| formula | space group | case | functional | result |
|---|---|---|---|---|
| In₅AlP₅Bi | #156 | - | r²SCAN | theoretical density 5.016 g/cm³; avg. NN distance r_NN 2.539 Å; lattice parameter along the a axis 4.203 Å; c-axis lattice parameter 20.88 Å; average of the 4 shortest interatomic distances from the Bi site 2.819 Å |
| SrCd₂As₂ | #164 | +1.6% uniaxial strain along [0001] | HSE06@PBE | computed energy band gap 0.74 eV |
| RbCo₃O₆ | #12 | +1% biaxial strain in the (010) plane | HSE06 | net magnetization 0.20 μB per atom |
| Ca₂PtAu | #38 | -1.2% uniaxial strain along [100] | r²SCAN | mean atomic volume 23.8 Å³ per atom |